First-principles data

cubic LaPd₃ (100)/orthorhombic YF₃ (010) / r²SCAN+rVV10 / shortest distance across 2.51 Å / interface dipole 0.14 eV